Computed values

C vacancy near the SiO₂/4H-SiC interface on the polar faces (model 3), 0.7 Å into the 4H-SiC from interface 2, the C face, (000-1), of 4H-SiC against SiO2, at a site bonded to 4 Si | DFT (r2SCAN) (remark: one site in one model; one charge is only metastable; the defect moves or rebonds away from this site; includes a wider rearrangement of the stack; the same calculation in HSE06 missed its lab check) | E(+1/0) − EV in terms of the 4H-SiC valence band edge -1.20 eV | E(0/-1) − EV in terms of the 4H-SiC valence band edge 4.95 eV | E(0/-2) − EV in terms of the 4H-SiC valence band edge 3.79 eV